First-principles data

monolayer α-In<sub>2</sub>Se<sub>3</sub>-type Al<sub>2</sub>SSe<sub>2</sub> whose planes run S, Al, Se, Al, Se from the bottom, the polar form is the one with its fourfold metal below, uniform polarization reversal at fixed lattice, starting with the fourfold metal below and sixfold above, s is the path length over all atoms by r2SCAN+rVV10 (remark: not checked against measurements) → energy relative to the start at s = 2.44 Å 131.3 meV per 5-atom cell, energy relative to the start at s = 2.75 Å 140.0 meV per 5-atom cell, energy relative to the start at s = 3.07 Å 147.2 meV per 5-atom cell, energy relative to the start at s = 3.49 Å 134.3 meV per 5-atom cell, energy relative to the start at s = 3.95 Å 97.0 meV per 5-atom cell, energy relative to the start at s = 4.3 Å 69.1 meV per 5-atom cell